DFT results

We ran PBEsol on the (112̄0) surface plane of HgAs₂ [P3̄m1, trigonal] (slab thickness = 7.4 Å) and found that its mean nearest-neighbour distance is 2.588 angstrom, its z_max − z_min of the slab's atomic positions is 6.447 angstrom and its minimum distance between any two atoms is 2.459 angstrom.
We ran r²SCAN on the (001) surface plane of MnNiP [P4/nmm, tetragonal] (slab thickness = 11.6 Å) and found that its mean nearest-neighbour distance is 2.366 angstrom, its z_max − z_min of the slab's atomic positions is 9.614 angstrom and its minimum distance between any two atoms is 2.289 angstrom.
When the (010) surface plane of TlHfS₂F [P2₁/m, monoclinic] (slab thickness = 5.5 Å) is calculated with HSE06, the mean nearest-neighbour distance is 2.280 angstrom, the z_max − z_min of the slab's atomic positions is 6.557 angstrom and the minimum distance between any two atoms is 1.901 angstrom.
We ran r²SCAN on the (100) surface plane of PtPd₅ [C2/m, monoclinic] (slab thickness = 4.5 Å) and found that its mean nearest-neighbour distance is 2.725 angstrom, its z_max − z_min of the slab's atomic positions is 2.403 angstrom and its minimum distance between any two atoms is 2.718 angstrom.
When the (010) surface plane of NbNiGe [Pnma, orthorhombic] (slab thickness = 7.5 Å) is calculated with r²SCAN, the mean nearest-neighbour distance is 2.410 angstrom, the z_max − z_min of the slab's atomic positions is 6.059 angstrom and the minimum distance between any two atoms is 2.283 angstrom.
When the (112̄0) surface plane of RuPt [R3̄m, rhombohedral] (slab thickness = 8.1 Å) is calculated with r²SCAN, the mean nearest-neighbour distance is 2.605 angstrom, the z_max − z_min of the slab's atomic positions is 6.778 angstrom and the minimum distance between any two atoms is 2.558 angstrom.
When the (010) surface plane of V₂IrTe₆ [C2/m, monoclinic] (slab thickness = 7.9 Å) is calculated with PBEsol, the mean nearest-neighbour distance is 2.551 angstrom, the z_max − z_min of the slab's atomic positions is 6.555 angstrom and the minimum distance between any two atoms is 2.499 angstrom.
We ran r²SCAN on the (110) surface of Ca2YAg [P4mm] (12.9 Å film) and found that its mean nearest-neighbour distance is 3.210 angstrom, its z_max − z_min of the slab's atomic positions is 10.64 angstrom and its minimum distance between any two atoms is 2.935 angstrom.
We ran HSE06 on the (001) surface plane of ScSbO₄ [P2₁/c, monoclinic] (slab thickness = 7.9 Å) and found that its mean nearest-neighbour distance is 1.949 angstrom, its z_max − z_min of the slab's atomic positions is 6.810 angstrom and its minimum distance between any two atoms is 1.880 angstrom.
We ran r²SCAN on the (112̄0) surface plane of TiTaNb₂C₃ [R3m, rhombohedral] (slab thickness = 7.8 Å) and found that its mean nearest-neighbour distance is 2.076 angstrom, its z_max − z_min of the slab's atomic positions is 6.185 angstrom and its minimum distance between any two atoms is 2.015 angstrom.
When a two-dimensional crystal of ordered GeSe₀.₅Te₀.₅ [Pmc2₁, orthorhombic] (2-layer-thick film) is calculated with r2SCAN+rVV10, the mean nearest-neighbour distance is 2.615 angstrom.
When the (11-20) surface of MgBeZn2Te4 [P3m1] (10.6 Å film) is calculated with HSE06, the mean nearest-neighbour distance is 2.562 angstrom, the z_max − z_min of the slab's atomic positions is 9.500 angstrom and the minimum distance between any two atoms is 2.359 angstrom.